Simulation summary

Crystal, Space group, Method, Result
trigonal Hf₃CPN, "P3̄m1, No. 164", r²SCAN, maximum ρλ over the transport axes 86.6 ×10⁻¹⁶ Ω m²
tetragonal V₂Pt₉Zn, "P4/mmm, No. 123", r²SCAN, Drude plasma energy ħΩ_p 3.79 eV; root mean square (RMS) electron velocity on the Fermi surface 3.34 ×10⁵ m/s; product of resistivity and mean free path 12.7 ×10⁻¹⁶ Ω m²; minimum plasma frequency 2.60 eV; ħω_p (max) 4.27 eV; resistivity–mean free path product along the best axis 10.3 ×10⁻¹⁶ Ω m²
Sc2Zn2Ga, P4/mbm, r²SCAN, Ga 4p orbital occupancy per atom 3.2; barycentre of the filled part of the Ga 4p band referenced to the Fermi energy -2.34 eV
orthorhombic Ce₂SnS₅, "Pbam, No. 55", r²SCAN, cell volume per atom 22 Å³/atom
rhombohedral Ba₂NAt, "R3̄m, No. 166", r2SCAN+rVV10, magnitude of e²qQ/h at the N site 0.405 MHz; max. NQR freq. (N) 0.303 MHz; EFG tensor eigenvalue V_zz for At 34.3 ×10²¹ V/m²; η of the EFG at At 0.00
orthorhombic Ba₄NiGa₃, "Pmm2, No. 25", r²SCAN, Drude plasma energy ħΩ_p 2.12 eV; root mean square (RMS) electron velocity on the Fermi surface 2.84 ×10⁵ m/s; product of resistivity and mean free path 33.2 ×10⁻¹⁶ Ω m²; minimum plasma frequency 1.09 eV; ħω_p (max) 3.02 eV; resistivity–mean free path product along the best axis 18.0 ×10⁻¹⁶ Ω m²
orthorhombic Sr₆Au₂Ga, "Fmmm, No. 69", r2SCAN+rVV10, minimum Sr–Au interatomic distance 3.24 angstrom; minimum Sr–Ga interatomic distance 3.31 angstrom
Sc4Ni2AlGe4, C2/m, r²SCAN, Ge 4s orbital occupancy per atom 1.4; barycentre of the filled part of the Ge 4s band referenced to the Fermi energy -9.20 eV; Ge 4p orbital occupancy per atom 3.3; barycentre of the filled part of the Ge 4p band referenced to the Fermi energy -3.25 eV
orthorhombic NaMg₂IO₆, "Pnnm, No. 58", r²SCAN, ratio of bulk modulus to shear modulus 1.61; longitudinal acoustic velocity 7.08 km s⁻¹; transverse acoustic velocity 4.13 km s⁻¹; average acoustic velocity 4.58 km s⁻¹; Debye temperature θ_D 604 K; glass limit of κ_lat 1.7 W/mK
monoclinic Sc₄Ti₂Si₃C₃, "C2/c, No. 15", r²SCAN, E_form -0.8 eV atom⁻¹
monoclinic Mg₃MnSe₄, "P2/c, No. 13", r²SCAN, energy offset ΔE to the next same-spin valence band 0.19 eV
monoclinic K₂BaCaCl₆, "P2₁/c, No. 14", r2SCAN+rVV10, cell volume per atom 31 Å³/atom
tetragonal Cr₃Pt₁₂In, "P4/mmm, No. 123", r²SCAN, average atomic basin volume of chromium from Bader analysis 9.5 Å^3; average atomic basin volume of platinum from Bader analysis 16.8 Å^3; average atomic basin volume of indium from Bader analysis 12.7 Å^3
rhombohedral RbK₂BiBr₆, "R3, No. 146", r2SCAN shifted to the HSE06 gap + SOC, ordinary refractive index at 589 nm 1.95; refractive index along the c axis at 589 nm 1.94
orthorhombic BaHoCo₄O₇, "Cmc2₁, No. 36", r2SCAN+U shifted to the HSE06 gap, n(0) 2.06; optical permittivity ε_opt 4.24; 589 nm refractive index 2.26; zero-frequency electronic birefringence Δn(0) 0.046; double refraction for 589 nm light 0.058; direct absorption onset at α = 1 μm⁻¹ 2.18 eV
cubic IrSnBi, "F4̄3m, No. 216", r²SCAN, bare intraband plasma frequency ħω_p 5.32 eV; lowest-energy plasmon 15.75 eV; plasmonic FOM (−Re ε/Im ε) at 633 nm 0.00; fraction of incident sunlight absorbed by an opaque specimen 43 %; daylight transmission at 10 nm thickness 24 %; avg. Im ε_inter for λ from 800 to 2500 nm 22
La2Ir4InGa3, P-4m2, r²SCAN, real permittivity ε′ at 633 nm 2.1; imaginary part of the relative permittivity at 633 nm 23
monoclinic CuAu₆Ga₂, "C2/m, No. 12", r²SCAN, E_form -0.1 eV atom⁻¹
Ba6Sn7S20, C2/c, r2SCAN+rVV10 shifted to the HSE06 gap, n(0) 2.35; optical permittivity ε_opt 5.53; 589 nm refractive index 2.50; zero-frequency electronic birefringence Δn(0) 0.052; double refraction for 589 nm light 0.073; direct absorption onset at α = 1 μm⁻¹ 2.64 eV
monoclinic YZn₁₁Al, "C2/m, No. 12", r²SCAN, cell volume per atom 15 Å³/atom
monoclinic Rb₂Au₂Sn, "C2/c, No. 15", r²SCAN, interband imaginary permittivity ε″ at 3 eV 5.4; interband imaginary permittivity ε″ at 5 eV 3.7
tetragonal Cu₂CrSe₄, "I4̄2m, No. 121", r2SCAN+rVV10, bulk modulus B_0 32 GPa
Ba2CuZnMn2F14, C2/c, r2SCAN+U, EFG tensor eigenvalue V_zz for Mn -6.92 ×10²¹ V/m²; η of the EFG at Mn 0.59; magnitude of e²qQ/h at the Mn site 55.2 MHz; max. NQR freq. (Mn) 15.6 MHz
orthorhombic Ca₆Ga₂Sb, "Immm, No. 71", r²SCAN, DOS at the Fermi level (SOC included) 0.46 per eV per atom
monoclinic Ca₃Mg₂Al₄, "C2/m, No. 12", r²SCAN, real permittivity ε′ at 633 nm -8.9; imaginary part of the relative permittivity at 633 nm 21
monoclinic Rb₂TlInO₄, "P2/m, No. 10", r2SCAN shifted to the HSE06 gap, n(0) 2.02; optical permittivity ε_opt 4.06; 589 nm refractive index 2.09; zero-frequency electronic birefringence Δn(0) 0.114; double refraction for 589 nm light 0.127; direct absorption onset at α = 1 μm⁻¹ 3.03 eV
orthorhombic Sr₂GeSe₂S₂, "Ama2, No. 40", r2SCAN+rVV10, S 3p-band center vs. VBM (occupied states) -1.85 eV
rhombohedral LiSnF₃, "R3m, No. 160", r²SCAN, E_form -2.7 eV atom⁻¹
tetragonal NbV₃W₄, "P4/mmm, No. 123", r²SCAN, C_abs/V of a small sphere in water (400–700 nm) 11 μm²/μm³; C_abs/V of a small sphere in water (700–1350 nm) 4.5 μm²/μm³
Sc2MnRh5B2, P4/mbm, r²SCAN, maximum ρλ over the transport axes 41.5 ×10⁻¹⁶ Ω m²; transport spin polarization P_t 44 %
Ru2Re(NH3)10Cl10, C2/m, r2SCAN+rVV10, EFG tensor eigenvalue V_zz for Ru -22.3 ×10²¹ V/m²; η of the EFG at Ru 0.34; magnitude of e²qQ/h at the Ru site 249 MHz; max. NQR freq. (Ru) 73.0 MHz; EFG tensor eigenvalue V_zz for Re 7.31 ×10²¹ V/m²; η of the EFG at Re 0.93
tetragonal ordered In₀.₅Ga₀.₅Sn₃, "P4/mmm, No. 123", r²SCAN, In 5s orbital occupancy per atom 1.4; barycentre of the filled part of the In 5s band referenced to the Fermi energy -4.46 eV; In 5p orbital occupancy per atom 1.7; barycentre of the filled part of the In 5p band referenced to the Fermi energy -4.30 eV; Ga 4s orbital occupancy per atom 1.6; barycentre of the filled part of the Ga 4s band referenced to the Fermi energy -4.95 eV